Computed values

Formula	Symmetry	System	Functional	E_f [eV atom⁻¹]
CaSc₂O₄	Pnma	-	r²SCAN+rVV10	-3.77
RbPbCl₃	Pnma	-	r²SCAN+rVV10	-1.80
Pa₁₅NbN₁₆	Im3̄m	spin-unpolarized	DFT (r2SCAN)	-1.74
Cu₂HgSnTe₃S	Cm	-	DFT (r2SCAN)	-0.22
melilite-type Y₂Be₂SiO₇	-	-	DFT (LDA)	-3.54
Cu16CoMo7O32	P1	-	DFT (r2SCAN)	-1.29
Ag₂BeSiS₄	I4̄	-	r²SCAN+rVV10	-0.66
SrMo₃Te₃	P6₃/m	-	r²SCAN+rVV10	-0.67
Sc₂Zr₃Ge₄	Pnma	-	DFT (r2SCAN)	-0.89
Pb₂AsTe₄	C2/m	-	r²SCAN+rVV10	-0.13
RbPbAsO4	Pnma	-	DFT (r2SCAN)	-1.64
Ti₃Rh₂In₃	P6̄2m	-	DFT (r2SCAN)	-0.56